Calculated properties

Calculations on Ga_Si (site 1 of 5) in SnSi5C6 (Pm, No. 6) (1 in 10) with LDA (remark: doubtful: it includes the strain energy of another functional's geometry) yield a substitution energy of 2.4 eV.
With LDA, we obtain for Mn_Sb (next to 6 Se) in GeSb2Se2Te2 (R3m, No. 160) (1 in 8) (remark: doubtful: it includes the strain energy of another functional's geometry) a substitution energy of -0.1 eV.
Calculations on Nb_Mo (site 1 of 2) in Mo2PbCaO8 (I-4, No. 82) (1 in 4) with optB88-vdW (remark: doubtful: it includes the strain energy of another functional's geometry) yield a substitution energy of -0.3 eV.
With r²SCAN, we obtain for Pb_In in SnIn2Ag3 (P4/mmm, No. 123) (1 in 8) (remark: doubtful) a substitution energy of 0.4 eV.
Calculations on Mg substituting for Al (site 2 of 2) in InGa4Al2Sb7 (P1) (1 in 4) with PBE yield a substitution energy of 0.2 eV.
With LDA, we obtain for Bi substituting for Ge in wurtzite SiGe (P63mc) (1 in 18) (remark: doubtful: it includes the strain energy of another functional's geometry) a substitution energy of 1.6 eV.
With PBE, we obtain for Al_Si in ordered RuGe0.75Si0.25 (R3, No. 146) (1 in 4) (remark: doubtful: it includes the strain energy of another functional's geometry) a substitution energy of 0.0 eV.
With r²SCAN, we obtain for As_Se in ordered ZnTe0.5Se0.5 (P-4m2, No. 115) (1 in 8) (remark: doubtful) a substitution energy of 1.8 eV.
With PBE, we obtain for N substituting for S (site 2 of 6) in TaMo3S6Se2 (Pm) (1 in 12) (remark: doubtful: it includes the strain energy of another functional's geometry) a substitution energy of 1.1 eV.
Calculations on Sb substituting for C in CSi3 (R3m) (1 in 7) with revTPSS (remark: doubtful: it includes the strain energy of another functional's geometry) yield a substitution energy of 0.8 eV.
Calculations on Ga_Si in a sheet of Si2CO2 (1 in 8) with PBEsol yield a substitution energy of 3.1 eV.
With MACE-MPA-0 (machine-learned potential), we obtain for P substituting for Ge in Si4Ge3C (P-43m) (1 in 12) a substitution energy of -0.8 eV.
Calculations on O substituting for N in MoN (P63/mmc) (1 in 16) with PBEsol yield a substitution energy of -0.4 eV.
With PBE+D3(BJ), we obtain for S_Br in CdI2-type MgBr2 (P-3m1, No. 164) (under -0.5% of biaxial strain in the (0001) plane, 1 in 18) a substitution energy of 2.5 eV.
With r²SCAN, we obtain for Pb substituting for Ti in TiAlO3 (R-3) (1 in 8) (remark: doubtful: it includes the strain energy of another functional's geometry) a substitution energy of 5.8 eV.
Calculations on P_S (5-fold site) in HgCuBa2S4 (P4/mmm, No. 123) (1 in 16) with PBEsol yield a substitution energy of 2.0 eV.